| Formula | System | Method | Remark | Thermochemical threshold energy at 0 K [eV] |
|---|---|---|---|---|
| the gas-phase ion-pair formation e⁻ + BCl2Br → BCl2⁺ + Br⁻ + e⁻ | - | ωB97M-V//ωB97X-D3(BJ) | not checked against measurements | 8.26 |
| gas-phase dissociative electron attachment e⁻ + BH2(NEtMe) → BH(NEtMe) + H⁻ | - | CCSD(T)//ωB97X-D3(BJ) | not checked against measurements | 3.80 |
| the gas-phase dissociative electron attachment e⁻ + GeH2(SiH3) → GeH(SiH3) + H⁻ | - | r2SCAN-D4//ωB97X-D3(BJ) | not checked against measurements | 2.04 |
| the gas-phase dissociative ionization e⁻ + ZnEt2(NMe3) → ZnEt(NMe3) + C2H5⁺ + 2 e⁻ | - | r2SCAN-D4//ωB97X-D3(BJ) | not checked against measurements | 10.91 |
| process BaBr(g) + e⁻ → Ba(g) + Br⁺(g) + 2e⁻ | - | PBE0-D3(BJ)//ωB97X-D3(BJ) | not checked against measurements | 15.93 |
| gas-phase dissociative ionization e⁻ + PH2Me → PH2 + CH3⁺ + 2 e⁻ | - | PBE0-D3(BJ)//ωB97X-D3(BJ) | not checked against measurements | 12.95 |
| Cl-loss channel forming WO⁻ in DEA to gaseous WOCl | - | ωB97M-V//ωB97X-D3(BJ) | not checked against measurements | 3.44 |
| gas-phase dissociative ionization e⁻ + AlEtCl2 → AlEtCl⁺ + Cl + 2 e⁻ | - | PBE0-D3(BJ)//ωB97X-D3(BJ) | not checked against measurements | 11.88 |
| gas-phase ion-pair formation e⁻ + InH3(PMe3) → InH3⁻ + PMe3⁺ + e⁻ | - | B2GP-PLYP-D3(BJ)//ωB97X-D3(BJ) | not checked against measurements | 8.15 |
| SiH3⁻ formation from gaseous B(SiH3)2 by electron-induced ion-pair dissociation, leaving B(SiH3)⁺ | - | PBE0-D3(BJ)//ωB97X-D3(BJ) | not checked against measurements | 10.30 |
| the gas-phase dissociative ionization e⁻ + IrCp(NCMe) → Ir(NCMe)⁺ + Cp + 2 e⁻ | NCMe: acetonitrile | ωB97M-V//ωB97X-D3(BJ) | not checked against measurements | 10.14 |
| gas-phase dissociative ionization e⁻ + ZnH(OSiMe3) → ZnH + OSiMe3⁺ (rearranged) + 2 e⁻ | - | B2GP-PLYP-D3(BJ)//ωB97X-D3(BJ) | not checked against measurements | 10.59 |